Calculated properties

FeCoIn in P63/mmc by EV93 → DOS within ~0.2 eV of EF 0.794 states/eV per atom, spin polarisation near the Fermi level -45.82 %, largest atomic spin magnetic moment 2.747 μB
WNb2S4Se2 in P3m1 by BEEF-vdW → DOS within ~0.2 eV of EF 0.720 states/eV per atom
HfAuNi4 in F-43m by HSE → DOS within ~0.2 eV of EF 0.362 states/eV per atom
cobalt metastannate in R-3, uniaxially strained by -3% along [0001], zero transverse strain by GGA-PBEsol → DOS within ~0.2 eV of EF 0.708 states/eV per atom, spin polarisation near the Fermi level -99.37 %, largest atomic spin magnetic moment 2.563 μB, energy difference ΔE with respect to the unstrained lattice 7.119 meV atom⁻¹, tension-positive uniaxial stress -6.659 GPa
AgCuSe6 in C2/m, +2% equibiaxial strain in (100) by HSE → DOS within ~0.2 eV of EF 0.256 states/eV per atom
ScPtCoCu in Pmmm by rMS-RPBEl → DOS within ~0.2 eV of EF 0.491 states/eV per atom, Fermi-surface average of vF 3.851 10⁵ m/s, spin polarisation near the Fermi level -57.40 %, largest atomic spin magnetic moment 1.352 μB
ZrPtGa in P-62m, cell parameters taken from ZrFeGa by r²SCAN → DOS within ~0.2 eV of EF 0.272 states/eV per atom
Hf3Pt in Pm-3n by HSE → DOS within ~0.2 eV of EF 0.694 states/eV per atom
Pt2PdSi2 in P4/mbm by DFT-LDA → DOS within ~0.2 eV of EF 0.143 states/eV per atom
Ti2Cu3 in Cmcm, [001], [100] shear strain component = +1.5% by r²SCAN → DOS within ~0.2 eV of EF 0.519 states/eV per atom, spin polarisation near the Fermi level 17.50 %, largest atomic spin magnetic moment 0.578 μB, energy difference ΔE with respect to the unstrained lattice 0.585 meV atom⁻¹, shear stress 0.921 GPa
Hf4ZrRh in P4/mmm, uniaxially strained by +1% along [001], zero transverse strain by r²SCAN → DOS within ~0.2 eV of EF 0.926 states/eV per atom, energy difference ΔE with respect to the unstrained lattice 0.729 meV atom⁻¹, tension-positive uniaxial stress 1.441 GPa
SiGe3C in Imm2 by GGA-PBEsol → DOS within ~0.2 eV of EF 0.052 states/eV per atom